First-principles data

Li2O (Fm-3m) (at 6 GPa) was studied in r²SCAN, where its electron band mass equals 0.50 m0. Within GLLB-SC, monoclinic HgZn5STe5 (Cm) is found to have an electron band mass of 0.12 m0. orthorhombic Ga6P5As (C222) was studied in GGA-PBEsol (remark: doubtful), where its electron band mass equals 0.39 m0. Within r²SCAN, tetragonal magnesium titanium sulfide MgTiS3 (P4mm) (remark: doubtful) is found to have an electron band mass of 0.55 m0. rhombohedral sodium gold bromide NaAuBr2 (R-3m) (at 1 gigapascals) was studied in GLLB-SC, where its electron band mass equals 0.30 m0. orthorhombic hafnium oxide (HfO2) (Pca21) (uniaxially strained by -1.6% along [010]) was studied in SCAN (remark: doubtful), where its electron band mass equals 1.70 m0. Within GGA-PBEsol, cubic cesium germanium iodide is found to have an electron band mass of 0.07 m0. Within rVV10, YScAl2N4 (R-3m) is found to have an electron band mass of 0.34 m0. Within r²SCAN, monoclinic magnesium cadmium zinc oxide MgCd4Zn3O8 (Pm) (uniaxially strained by -2.4% along [001]) is found to have an electron band mass of 0.15 m0. Within DFT-LDA, hexagonal lithium indium oxide (LiInO2) (P63/mmc) is found to have an electron band mass of 0.32 m0. Within PBEsol+D3(BJ), monoclinic ordered InSe0.75S0.25 (Pm) (remark: doubtful: the gap is so narrow that the bands may be inverted) is found to have an electron band mass of 0.07 m0. CsBi (P21/c) (+6.75% shear strain between [001] and [010]) was studied in r²SCAN, where its electron band mass equals 0.56 m0.